Computed values

At the dielectric-dependent range-separated hybrid r2SCAN level, a vacancy of Ge in free-standing monolayer GeS (puckered) (remark: one charge is never the lowest in HSE06 (negative U); such values missed their lab check) shows a transition level ε(0/-) measured from the VBM of 2.10 eV, a transition level ε(0/-) measured down from the CBM of 1.36 eV, an ε(0/-1) vs. vacuum of -4.04 eV, a transition level ε(-/2-) measured from the VBM of 2.09 eV, a transition level ε(-/2-) measured down from the CBM of 1.37 eV and an ε(-1/-2) vs. vacuum of -4.05 eV.
At the r2SCAN+rVV10 + transition-state theory with a kT/h prefactor level, a Si dangling bond (backed by two O and one Si) near the interface of SiO2 on Si(001) (model 2) (0.9 Å into the amorphous SiO2 from interface 1, total charge 0, reaction: Si-H + HF → Si-F + H2) (remark: one path at one site in one model; not checked against measurements) shows a log10(k_reverse [s⁻¹]) at 125 °C, incl. ZPE of -20.8 and a log10(k_reverse [s⁻¹]) at 400 °C, incl. ZPE of -6.8.
At the r2SCAN level, fcc Cu(100) with one adsorbed Ta atom per cell (102 Å² surface cell) (remark: not checked against measurements) shows a share of surface-reflected electrons that conserve k∥ of 0.31 and a R_inter (fraction of electrons reflected into another band) of 0.00.
At the PBE0-D3(BJ) level, the gas-phase reaction [BH2(OEt)]2 → 2 BH2(OEt) (remark: not checked against measurements) shows a ΔH_diss at 298 K of 54.6 kJ mol⁻¹ and an entropy change of the reaction at 298 K and 1 bar of 205 J/(mol K).
At the rev-vdW-DF2 level, the decomposition of adsorbed SiI2N(C(CH3)(NCH3))(CH3) to adsorbed Me-amd and SiI2 on Si-terminated IrSi(011) (lattice parameters b < a < c) (Me-amd: N,N'-dimethylacetamidinate) (remark: not checked against measurements) shows a ΔE_rxn (species adsorbed separately) of -0.40 eV.
At the HSE06-D3(BJ)//r2SCAN+rVV10 with a ωB97M-V cluster correction level, the reaction SiH3(g) + Cl* → SiH3Cl(g) (abstraction by a radical) at a surface Ge atom on chlorine-passivated germanium (111) surface (1.25 nm² cell) (remark: not checked against measurements; its electronic state is in doubt) shows a product-complex energy relative to the separated reactants (products adsorbed, not yet desorbed) of -1.55 eV and a desorption energy of the gas-phase product of 0.37 eV.
According to transition-state theory on r2SCAN+rVV10, the reaction HfI4 → HfI3* + I* at a full inhibitor layer of acetic acid (bound by AcOH → C2H3O2* + ½ H2; 7.6 per nm²) on bare ruthenium(0001) (1.57 nm² cell, gas at 10 Pa) (remark: not checked against measurements; from a constrained structure, not a true saddle; the inhibitors move aside, over an unknown barrier; the top may be a constrained point on the way into the layer; with estimated vibrations) has an Arrhenius activation energy for reaction from the adsorbed state (250 °C) of 1.01 eV, a log10 of the prefactor of the reaction from the adsorbed state in s⁻¹ at 250 °C of 13.0, a base-10 logarithm of the unimolecular rate constant from the adsorbed state in s⁻¹ at 250 °C of 3.3, a log10 of the backward rate constant (s⁻¹) at 250 °C of -4.1 and a log10 γ (γ = reaction probability per collision) at 250 °C of -10.9.
According to r2SCAN+rVV10, Sr-doped Pbcn HfO2 (3.12 cat.% Sr) with compensating O vacancies on 1.56% of O sites (stress-free, one quasi-random Hf31SrO63 cell) has an effective CN of Sr of 5.7, an average bond length of Sr of 2.438 Å, an effective CN of Hf of 5.7, an average bond length of Hf of 2.078 Å, an effective CN of O of 2.9 and an average bond length of O of 2.080 Å.
At the LDA level, zinc blende Al0.75Sc0.25N doped with 8.33% Lu on the cation sites (stress-free, one quasi-random Al32Sc12Lu4N48 cell) (remark: not checked against measurements) shows a cell parameter a of 4.514 Å.
According to a collision-limit estimate on ωB97M-V//PBE0-D3(BJ), the gas-phase reaction BiMe2F → BiMe2 + F (remark: not checked against measurements) has a log10 of the upper-bound first-order rate constant (s⁻¹) in the high-pressure limit at 200 °C of -29.6, a log10 of the upper-bound first-order rate constant (s⁻¹) in the high-pressure limit at 300 °C of -21.5 and a log10 of the upper-bound first-order rate constant (s⁻¹) in the high-pressure limit at 400 °C of -15.9.
According to r2SCAN, an In atom (bonded to 6 O; 3.92 Å from the defect) at an O vacancy holding one H (charge -1; as H on metal; the missing O was bonded to 3 In; nearest metals In at 1.9 Å, In at 2.0 Å, In at 2.4 Å, In at 2.7 Å and Zn at 4.0 Å) in amorphous oxide of In and Zn in the atomic ratio 5:1 (remark: not checked against measurements; a learned potential made the glass; the structure isn't a minimum in HSE06; it may ionize in a larger cell; metals trap two of the electrons, and in HSE06 such forms are almost never as stable as charge +1; without the cell's charged background, about 0.2 eV higher per unit of positive charge; with the core hole its sign may differ) has an In 1s BE shift (initial state only) vs. mean In BE of the defect-free film of -0.33 eV and an initial-state In 1s core-level shift (CLS) from the same atom's binding energy in the pristine structure of -0.63 eV.
According to ωB97M-V//r2SCAN+rVV10, MoO2Cl2 adsorbed on a full inhibitor layer of acetic acid (bound by AcOH + OH* → C2H3O2* + H2O; 4.5 per nm²), less one molecule per cell, on monoclinic ZrO2(-111), hydroxylated (4.5 bridging OH per nm²) (1.33 nm² cell) (remark: not checked against measurements; includes a rearrangement of the surface) has a molecular adsorption energy (negative if bound) of -2.24 eV.
According to r2SCAN+rVV10//rev-vdW-DF2, N(CH3)2* + O* → CH3NCH2* + OH* on Mo(110) (remark: the same calculation in rev-vdW-DF2 missed its lab check; a lower path, on which other bonds change too, may exist) has a barrier height from the separately adsorbed reactants of 1.39 eV.
At the PBEsol level, perovskite CaTiO3:Sc,Nb (1 Sc_Ti + 1 Nb_Ti per 8 f.u.) (lowest arrangement found, stress-free, space group P1, pseudocubic axes a ≤ b ≤ c, single domain at 0 K and fixed strain) (remark: the same calculation in r2SCAN+rVV10 missed its lab check; seems to include a switch that may be irreversible; the cell is polar, so this may be a frozen ferroelectric's response; r2SCAN+rVV10 overestimates undoped CaTiO3's permittivity) shows an a-axis relative permittivity between −1 and +1 MV/cm of 157, a dielectric polarisation induced along a by a 1 MV cm⁻¹ field in the lower-permittivity sense of 11.57 μC/cm², a Wst (1 MV/cm, E ∥ a, stiffer sense) of 2.92 J/cm³, an induced dipole moment per unit volume along a at 1 MV/cm (softer bias polarity) of 16.09 μC/cm² and an energy-storage density W at E = 1 MV/cm (E ∥ a, softer sense) of 5.03 J/cm³.
According to HSE06 on r2SCAN geometries, an O atom (bonded to 1 In and 2 Zn; 2.87 Å from the defect) at an O vacancy (charge 0; the missing O was bonded to 1 Ga and 2 Zn; nearest metals Ga at 1.5 Å, Zn at 1.7 Å, Zn at 2.8 Å, In at 3.1 Å and Ga at 3.6 Å) in amorphous InGaZnO4 with a low mass density of 4.75 g cm⁻³ (remark: such values missed their lab check; a learned potential made the glass) has a ¹⁷O C_Q of 5.62 MHz.
According to r2SCAN, HfNi4As2 (P42/mnm) has a unit-cell edge length a of 7.005 Å and a unit cell dimension c of 3.714 Å.
At the RPBE + transition-state theory with r2SCAN vibrations level, interstitial aluminum (Al_i) in PdAl (P213) (remark: the same calculation in r2SCAN missed its lab check on diffusion in compounds; its lowest form is Al on Pd's site plus Pd interstitial; the barrier is too low for transition-state theory) shows a log10 of the defect diffusion coefficient in cm²/s at 300 °C of -4.3.
According to ωB97M-V//ωB97X-D3(BJ), gaseous SiI(OMe)3 (name: iodotrimethoxysilane) (remark: not checked against measurements) has a vertical ionization energy of 9.50 eV and an ionization energy (adiabatic) of 8.91 eV.
At the scalar-relativistic r2SCAN level, a free pair of neutral chlorine and niobium atoms (lowest electronic state found, positive if the Nb end is positive) shows an electric dipole moment μ(r = 1.2 Å) of -0.16 D, an electric dipole moment μ(r = 1.3 Å) of -0.18 D, an electric dipole moment μ(r = 1.4 Å) of 0.27 D, an electric dipole moment μ(r = 1.5 Å) of 0.50 D, an electric dipole moment μ(r = 1.6 Å) of 0.64 D and an electric dipole moment μ(r = 1.8 Å) of 1.07 D.
At the PBEsol level, a freestanding 1.4 nm thick membrane with (111) surface orientation, made of cobalt (Fm-3m) (7 atomic layers, 300 K, current along [10-1]) (remark: not checked against measurements) shows a ballistic electrical conductance per unit width with a rigid -0.2 eV shift of the Fermi level of 21.2 G₀/nm, a ballistic electrical conductance per unit width with a rigid -0.1 eV shift of the Fermi level of 22.3 G₀/nm, a ballistic electrical conductance per unit width with a rigid +0.1 eV shift of the Fermi level of 23.9 G₀/nm and a ballistic electrical conductance per unit width with a rigid +0.2 eV shift of the Fermi level of 25.0 G₀/nm.
According to PBE0-D3(BJ)/SMD//B3LYP-D4 with no outer waters, the aqueous-phase conversion of [Fe(H2O)6]³⁺ to [Fe(C2H6O2)(H2O)4]³⁺ by uptake of neutral C2H6O2 and loss of 2 H2O (ligand, in any protonation state: ethylene glycol) (remark: the same calculation in ωB97M-V/SMD missed its lab check; the method's mean absolute error on like measurements is 8.8 log units) has a log K for binding at 25 °C of 0.6.
At the ωB97M-V/C-PCM//B3LYP-D4 level, aqueous-phase scission of the silicon–nitrogen bond in Si(CH2SiH3)(OH)2-NHSiH3 (a molecular model for SiCN) by the HF2⁻ ion (3 further explicit waters, etchant at 1 mol/L, associative path) (remark: this method missed its lab check; in ωB97M-V/SMD it lies below a neighboring minimum, so is no barrier from that side) shows a Gibbs free energy change ΔG on going from the separated reactants to the second TS (Si–N scission) at 25 °C of 10.8 kJ mol⁻¹.
At the r2SCAN+rVV10 level, Pd_4 cluster on hydroxylated α-Al2O3(0001) with 15.3 bridging OH groups per nm² (unreacted with the surface) (remark: this method missed its lab check; may include a change of the surface itself; a much lower form may have been missed; the flat form may be barely stable, or a saddle) shows an energy of the heaped or upright form less the flat-lying form of -2.62 eV.
At the ωB97M-V//PBE0-D3(BJ) level, the gas-phase reaction GeCl3(NHMe) → GeHCl3 + HN=CH2 (remark: not checked against measurements) shows a ΔrH(298 K) of 128.8 kJ mol⁻¹, a free energy change ΔG for the reaction at 298 K, 1 bar of 84 kJ mol⁻¹, a free energy change ΔG for the reaction at 500 K, 1 bar of 53 kJ mol⁻¹ and a free energy change ΔG for the reaction at 700 K, 1 bar of 22 kJ mol⁻¹.